formula & space group & case & theory & remark & density of states within about 0.2 eV of the Fermi level [states/eV per atom] \\
\hline
Pt3S2Se4 & Cm & - & DFT-LDA & doubtful & 0.195 \\
PdAuBi8 & C222 & biaxially strained by -2% in the (100) plane & TPSS & - & 0.584 \\